Within DFT-LDA, the neutral Ge vacancy (site 3 of 4) in monoclinic Pt4Ni4Ge5Si3 (space group No. 8) (32-atom supercell, referenced to the pure elements) (remark: doubtful: it includes the strain energy of another functional's geometry) is found to have an E_form of 1.74 eV.
Within r2SCAN meta-GGA, the neutral Te vacancy (site 3 of 3) in trigonal Cd2Zn4S3Te3 (space group No. 156) (48-atom supercell, referenced to the pure elements) is found to have an E_form of 3.54 eV.
Within r²SCAN+rVV10, the neutral O vacancy (2-fold site) in glaserite-type K3NaMo2O8 (space group No. 164) (42-atom supercell, referenced to the pure elements) is found to have an E_form of 5.11 eV.
Within HSE06 hybrid DFT, a neutral Al-on-W antisite defect in cubic Nb-W-Al compound Nb6WAl (space group No. 200) (32-atom supercell, referenced to the pure elements) (remark: doubtful: it includes the strain energy of another functional's geometry) is found to have an E_form of -1.19 eV.
A neutral Y vacancy (next to 2 As, 1 Bi and 3 Sb) in Y6As2Sb3Bi (space group P-1) (36-atom cell, from the pure elements) was studied in HSE06 hybrid DFT (remark: doubtful: it includes the strain energy of another functional's geometry), where its E_form equals 5.70 eV.
The neutral Ga vacancy (next to 6 Ga, 3 Hf and 3 V) in trigonal HfV3Ga2N2 (hafnium vanadium gallium nitride) (space group No. 156) (32-atom supercell, referenced to the pure elements) was studied in r²SCAN-L (remark: doubtful: it includes the strain energy of another functional's geometry), where its E_form equals 2.36 eV.
Within revTPSS, the neutral S vacancy (site 4 of 4) in monoclinic SnGe4S4Se (space group No. 8) (30-atom supercell, referenced to the pure elements) (remark: doubtful: it includes the strain energy of another functional's geometry) is found to have an E_form of 1.66 eV.
The neutral Sn vacancy (site 4 of 4) in tetragonal Sr-Y-Sn compound SrY2Sn9 (space group No. 123) (24-atom supercell, referenced to the pure elements) was studied in PET-OMat-S (machine-learned potential), where its E_form equals 0.37 eV.
The neutral W vacancy in orthorhombic W-Mo-Ru compound WMo2Ru5 (space group No. 42) (32-atom supercell, referenced to the pure elements) was studied in r²SCAN+SOC (remark: doubtful: it includes the strain energy of another functional's geometry), where its E_form equals 3.07 eV.
The neutral Te vacancy (site 2 of 3) in trigonal ordered CdS0.5Te0.5 (space group No. 156) (36-atom supercell, referenced to the pure elements) was studied in HSE06 hybrid DFT (remark: doubtful: two programs disagree under PBEsol), where its E_form equals 2.31 eV.
Within rVV10, a neutral Te vacancy (site 5 of 5) in HfTi4Te10 (space group P-3m1) (45-atom cell, from the pure elements) is found to have an E_form of 2.01 eV.
A neutral Ca-on-Pt antisite in Ca2Pt2Pd2P3 (space group I-4m2) (36-atom cell, from the pure elements) was studied in MS2 (remark: doubtful: it includes the strain energy of another functional's geometry), where its E_form equals 0.72 eV.
Within GGA-PBEsol, the neutral O vacancy (next to 1 Co) in orthorhombic Sr4HfCoO8 (strontium hafnium cobalt oxide) (space group No. 65) (28-atom supercell, referenced to the pure elements) (remark: doubtful) is found to have an E_form of 2.59 eV.
Within GGA-PBEsol, the neutral Ga vacancy in cubic Rh-Ga compound Rh7Ga (space group No. 225) (Ga-rich case, periodic cell with 32 atoms) is found to have an E_form of 3.37 eV.
A neutral Pd-on-Ni antisite in a sheet of TaPdNiTe3 (36-atom cell, from the pure elements) was studied in AM05 (remark: doubtful: it includes the strain energy of another functional's geometry), where its E_form equals 0.10 eV.
The neutral Rh vacancy (site 2 of 3) in monoclinic Rh-Ni-In compound Rh5NiIn6 (space group No. 10) (24-atom supercell, referenced to the pure elements) was studied in MACE-MPA-0 (machine-learned potential) (remark: doubtful), where its E_form equals 0.70 eV.